| formula | symmetry | case | functional | remark | result |
|---|---|---|---|---|---|
| VRuIr₆ | P4/mmm, No. 123 | neutral antisite iridium on the ruthenium sublattice, 32-site supercell | DFT (PBEsol) | - | density of states within about 0.4 eV of the Fermi level 0.901 states/eV per atom |
| ZnPb3S4 | Pm-3m | - | SCAN | - | density of states within about 0.4 eV of the Fermi level 0.148 states/eV per atom |
| SrMgPd₅P₂ | P4/mmm, No. 123 | neutral antisite magnesium on the strontium sublattice, 36-site supercell | DFT (PBEsol) | - | density of states within about 0.4 eV of the Fermi level 0.334 states/eV per atom |
| ε-dititanium nitride | - | hafnium-for-titanium substitution, 25% Hf substitution | r2SCAN+SOC | - | density of states within about 0.4 eV of the Fermi level 0.461 states/eV per atom |
| LaRu₂Ga₂B | P4/mmm, No. 123 | lithium-for-gallium substitution, 1-in-8 replacement | TM | - | density of states within about 0.4 eV of the Fermi level 0.416 states/eV per atom |
| CuIn | P6₃/mmc, No. 194 | neutral boron in an interstitial position, 24-site supercell | DFT (PBEsol) | doubtful | density of states within about 0.4 eV of the Fermi level 0.339 states/eV per atom |
| La2Pt5Zn5 | Pmmm | Fe substituting for Pt (next to 6 Zn), 1 in 10 | HSE12s | - | density of states within about 0.4 eV of the Fermi level 0.396 states/eV per atom; spin polarisation near the Fermi level -1.16 %; net spin moment of the cell 3.735 μB; largest spin moment on one atom 3.723 μB |
| CaY2Ag6 | P6/mmm | - | r2SCAN meta-GGA | - | density of states within about 0.4 eV of the Fermi level 0.567 states/eV per atom |
| β-cobalt aluminide | - | iridium-for-aluminum substitution, 1-in-16 replacement | r2SCAN+rVV10 | - | density of states within about 0.4 eV of the Fermi level 0.592 states/eV per atom |
| Mo₃Cu₄Al₄ | Cm, No. 8 | silver-for-copper substitution (site 4 of 4), 1-in-12 replacement | HSE12s+SOC | - | density of states within about 0.4 eV of the Fermi level 0.356 states/eV per atom |
| Ga₂Sn₂Bi | I4/mmm, No. 139 | - | DFT (PBEsol) | - | density of states within about 0.4 eV of the Fermi level 0.527 states/eV per atom |
| L12-ordered CrPt₃ | - | tin-for-platinum substitution, 1-in-24 replacement | HSE06 hybrid DFT | - | density of states within about 0.4 eV of the Fermi level 0.562 states/eV per atom; spin polarisation near the Fermi level 31.32 %; largest spin moment on one atom 3.391 μB |